Formula & Symmetry & System & Functional & Remark & Result \\
\hline
bare cubic TaN(100), distorted & - & surface Ta atom (bonded to 5 N, and to C of the adsorbate; 0.5 Å below the adsorbate-free surface's top heavy atom) beside reacted CF4 (split into CF2 (on Ta) and 2 × F (on Ta)), coverage 0.65 per nm² & r2SCAN on r2SCAN+rVV10 geometries & the thin slab distorts; the surface is metastable, as it has a lower form; other products may be lower & Bader charge of Ta (ground state) 1.87 e; Bader charge of Ta (with the core hole, counting its charge) 1.39 e \\
one Ta adatom on free-standing monolayer h-BN with a four-atom hole (one N and its three neighbours) whose 6 rim atoms are replaced by O & - & where it lands & r2SCAN+rVV10 & - & Bader charge of Ta 0.61 e; Hirshfeld moment of Ta 2.69 μB; net spin moment 3 μB; shortest Ta-O distance 2.18 Å; shortest Ta-B distance 2.30 Å \\
dimolybdenum nitride & I4$_{1}$/amd, #141 & vacancy-assisted Ta migration, on Mo's site, paired with a vacancy of Mo & r²SCAN & - & Bader charge of Ta (in the lowest state) 1.45 e; magnetic moment of Ta (in the lowest state) 0.0 μB; relaxation volume (in the lowest state) -0.1 Å³; shortest Ta-N distance (in the lowest state) 2.04 Å \\
amorphous InGaZnO4 with 6.9 OH per nm² & - & Ta atom (in Cl3HOTa; bonded to O and 3 Cl, and to 2 O of the surface) of the adsorbed product of the step O-TaCl4* + H2O → O-TaCl3(OH)* + HCl (earlier: TaCl5 binds at O-H and loses Cl as HCl), coverage 0.86 per nm² & r2SCAN on r2SCAN+rVV10 geometries & one small patch, and a learned potential made the glass; the surface is metastable, as it has a lower form; the product may have lower forms & Bader charge of Ta (ground state) 2.77 e \\
one Ta atom on unsupported monolayer 1H-MoS$_{2}$ with a 21.8° tilt boundary of pentagon-heptagon pairs, Mo-Mo bonded & - & where it lands & r2SCAN+rVV10 & - & Bader charge of Ta 1.20 e; Hirshfeld moment of Ta 0.00 μB; net spin moment 1 μB; shortest Ta-S distance 2.36 Å; shortest Ta-Mo distance 2.50 Å \\
Ta/1H-WSe$_{2}$ monolayer with one upper-face Se monovacancy (one Ta atom, no substrate) & - & where it lands from below & r2SCAN+rVV10 & - & Bader charge of Ta 0.72 e; Hirshfeld moment of Ta 3.24 μB; net spin moment 3 μB; shortest Ta-Se distance 2.65 Å \\
copper & Fm$\bar{3}$m, #225 & cleavage along a (111) plane doped with Ta at Cu sites, 4.52 Ta per nm² or 1 per 4 primitive cells of the plane, neutral cell, cut between atomic planes 2.06 Å apart, with Ta on the relaxed surface after cleaving & r²SCAN & - & Bader charge of Ta 0.98 e; shortest Ta-Cu distance 2.531 Å; height of Ta above the outermost host atom 0.15 Å \\
m-hafnium oxide & - & Ta in an interstitial position (Ta$_{i}$), charge +1, atom: Ta with 7 O at 2.08 to 2.40 Å and 3 Hf at 2.57 to 2.83 Å, part of the defect & r²SCAN & - & Bader charge of Ta (ground state) 1.54 e \\
one Ta atom on free-standing monolayer 1T-PtSe2 with one Pt vacancy & - & where it lands from below & r2SCAN+rVV10 & the atom pulls one of the sheet's from its place & Bader charge of Ta 1.80 e; Hirshfeld moment of Ta 0.14 μB; net spin moment 1 μB; shortest Ta-Se distance 2.50 Å; shortest Ta-Pt distance 2.90 Å \\
clean α-Al$_{2}$O$_{3}$(0001) & - & Ta atom (in C8H24N4Ta; bonded to 4 N, and to O of the surface) of reacted Ta(NMe2)5 (split into C8H24N4Ta (on Al and O) and C2H6N (on Al)), coverage 0.73 per nm² & r2SCAN on r2SCAN+rVV10 geometries & other products may be lower & Bader charge of Ta (ground state) 2.57 e \\
TaN(001)/amorphous HfO$_{2}$/TaN(001) & - & Ta atom (bonded to 5 N at 2.16 to 2.30 Å, 1 O at 2.20 Å and 2 Ta at 2.71 to 2.80 Å; in the electrode's outer plane) in a stack & r²SCAN & one small model of the interface & Bader charge of Ta (ground state) 1.86 e \\
gold & Fm$\bar{3}$m, #225 & Ta substituting for Au at the unstable stacking fault for 1/6[11$\bar{2}$] slip on (111) & r²SCAN & - & Bader charge of Ta (on the site nearest the fault plane) 1.72 e; distance from Ta to its nearest atom (on the site nearest the fault plane) 2.8 Å; Bader charge of Ta (far from the fault) 1.72 e; distance from Ta to its nearest atom (far from the fault) 2.868 Å; relaxation volume (far from the fault) 0.1 Å³ \\